DFT results

| Crystal | System | Theory | Remark | Wave number (harmonic) [1/cm] |
|---|---|---|---|---|
| α-cristobalite SiO$_2$(101) slab bearing 4.9 single silanols (≡Si-OH) per square nanometer of surface | band of the torsion of OH bonded to B (one mode per cell) at the reacting site before the step B-O-H* + HfCl4 → B-O-HfCl3* + HCl (earlier: BCl3 binds at O-H and loses Cl as HCl, then H2O replaces the grafted group's Cl with OH, releasing HCl (twice)), lateral cell size 1.6 nm² | r2SCAN+rVV10 | such values missed their lab check in r2SCAN+rVV10 | 501 |